Calculated properties

Calculations on an O atom (in C4FeO4; bonded to C; one of 4 alike) of reacted Fe(CO)5 (split into C4FeO4 (on Cu) and CO (on Cu)) on uncovered (111) face of copper (adsorbed at a surface density of 1.14 × 10¹⁴ per cm²) with r2SCAN on r2SCAN+rVV10 geometries (remark: other products may be lower) yield an O Bader charge (ground state) of -1.16 e, a Bader charge on O in the core-hole state, including the charge of the hole of -0.75 e, a ΔN_Bader of the adsorbate (core-hole state minus ground state, overestimates charge transfer) of 0.82 and a spread of the O 1s initial-state shifts across like atoms (highest minus lowest) of 0.21 eV.
With HSE06 hybrid DFT, we obtain for oxygen vacancy with incorporated nitrogen near the interface between amorphous HfO2 and the amorphous In2O3 beneath it (in the amorphous In2O3, 2.4 Å away from interface 1) (remark: one site in one model; this method missed its lab check) a Fermi contact coupling of 14N at the atom carrying the most spin, charge state 0 of 21.2 MHz.
Calculations on Au on Si's site in beta-Si3N4 (P63/m) (charge -3, Au relaxed off the site, no free-carrier scattering, 1e20 defects/cm³, averaged over directions) with PBEsol (partly with r2SCAN force constants) + T-matrix and Boltzmann transport (remark: the same calculation in r2SCAN missed its lab check on dopants that give free carriers; the defect's scattering is probably a little low; this method makes the pure crystal's conductivity far too high) yield a κ_L (300 K, boundary MFP 20 nm) of 13.0 W/m·K, a κ_L (300 K, boundary MFP 100 nm) of 19.5 W/m·K and a κ_L (300 K, boundary MFP 1000 nm) of 24.7 W/m·K.
Calculations on LaAuGe (P63mc) (r2SCAN structure) with LAK yield a ρ₀λ product along a (constant mean free path approximation) of 73.7 ×10⁻¹⁶ Ω m², a ρλ along the c axis at constant λ of 195 ×10⁻¹⁶ Ω m² and a ρλ product (constant mean free path, from the direction-averaged conductivity) of 93.0 ×10⁻¹⁶ Ω m².
With RPBE//r2SCAN+rVV10, we obtain for the etch step (*O)SiF3 + HCl(g) + H2O(g) → *OH + H2O(g) + SiClF3(g) (HCl breaking the last Si-O back bond, with H2O as the proton's relay; once the site has reacted with 1 HF) on OH-terminated α-quartz SiO2(0001) (geminal silanols, 9.7 OH/nm²) (1.44 nm² surface cell) (remark: not checked against measurements; a proton is already shared or passed in the adsorbed state) a coadsorption energy E_coads of both reactant molecules (negative = bound) of -0.41 eV.
Calculations on AlHBr2* on W(110) with detailed balance with unit sticking on RPBE//rev-vdW-DF2 (remark: the same calculation in rev-vdW-DF2 missed its lab check on binding energies; some starts fell apart, so it may be short-lived) yield a log10 of the rate constant for desorption in s⁻¹ at 200 °C of -3.7, a log10 of the rate constant for desorption in s⁻¹ at 300 °C of -0.1 and a log10 of the rate constant for desorption in s⁻¹ at 400 °C of 2.4.
With HSE06 hybrid DFT, we obtain for Ru2B3 (P63/mmc) (r2SCAN structure) an average Fermi velocity of 8.58 ×10⁵ m/s.
With HSE06 ΔSCF on r2SCAN geometries, we obtain for Sn on Ge's site next to interstitial F in zinc-blende SiGe (F-43m) (an ordered alloy, charge +1, atom: Si with 1 F at 1.68 Å and 3 Ge at 2.37 Å, 1.7 Å from the defect) (remark: such values missed their lab check; one k-point can split like atoms by about 0.3 eV; the frozen core may make Si's shifts 10 to 20% too large) a Si 2p core-electron binding energy shift (ΔCEBE) relative to the pristine lattice of 1.34 eV.
With DFT (PBEsol), we obtain for the band of the antisymmetric Si-H stretch of SiH3 bonded to Si (one mode per cell) at the reacting site before the step SiH3* → SiH* + H2(g) (at two bonded surface atoms (Si-SiH3 and Si-H)) on otherwise hydrogen-terminated Si(110) surface (cell area 1.3 nm²) (remark: not checked against measurements; rough, from few k-points) an IR intensity per cell summed over both in-plane directions of 120 km/mol.
Calculations on off-center Pt on Ti's site in TiSi2 (Cmcm) with RPBE + defect scattering theory (remark: not checked against measurements) yield a direction-averaged residual resistivity per atomic percent in the dilute limit of 120 μΩ cm per at.%.
Calculations on a defect pair of a F-for-O substitution and a Ge-for-Zr substitution in monoclinic ZrO2 (charge -1, on the O site with 3 Zr at 2.05 to 2.16 Å, atom: F with 2 Zr at 2.08 to 2.21 Å, 1 Ge at 2.38 Å and 1 O at 2.47 Å, part of the defect) with HSE06 ΔSCF on r2SCAN geometries (remark: such values missed their lab check, which had only other elements) yield a F 1s core-level binding energy shift relative to substitutional F on the O site in charge state +1 of -1.26 eV.
As measured, Zr5Si4 (P41212) has a formation enthalpy of -195.3 kcal/mol (298 K). With r2SCAN+rVV10//rev-vdW-DF2, we obtain for α-Zr5Si4 a ΔE_f of -1.0 eV per atom.